Within DFT-r2SCAN, CaTiTeO$_{6}$ (space group P$\bar{3}$1c, no. 163) is found to have an electrons per atom (filled shells, Ti 3d) of 1.9, a band centre from the valence band top (filled shells, Ti 3d) of -2.65 eV, an electrons per atom (filled shells, Te 5s) of 0.7, a band centre from the valence band top (filled shells, Te 5s) of -8.59 eV, an electrons per atom (filled shells, Te 5p) of 1.2 and a band centre from the valence band top (filled shells, Te 5p) of -4.84 eV.